rocksalt tin telluride (Fm$\bar{3}$m), neutral tellurium vacancy defect, 32-atom cell by DFT-HSE06 -> computed widest gap near the Fermi level 0.257 eV, computed gap between filled and empty levels 0.257 eV [expt.: undoped SnTe (Fm-3m): band gap = 0.3 eV (0 K)]